DFT results

2H-tungsten diselenide, Nb(W)–P(Se), 2H polytype, at the measured lattice, charge 0, Cs symmetry, local vibrational mode: the 2nd highest of 3 by RPBE -> ν_harm 352 cm⁻¹